Calculated properties

r²SCAN+U gives the thallium cobalt palladium fluoride Tl2CoPdF6 (space group P4/mmm) a density of 7.62 g/cm³ and an energy above competing phases of 16 meV/atom.
DFT-r2SCAN gives InAlS2 (space group I4/mcm) a density of 3.67 g/cm³, an energy above competing phases of 79 meV/atom and a cohesive energy of 3.91 eV/atom.